Calculated properties

With HISS+SOC, we obtain for BaNiPdP4 in I-4m2 an energy of mixing from BaPd2P4 and BaNi2P4 in the I4/mmm structure of 22.01 meV/atom.